| Formula | Space group | Method | Atomic volume [Å³ per atom] |
|---|---|---|---|
| Ba2Al2O5 | Immm, orthorhombic | HSE06 | 22 |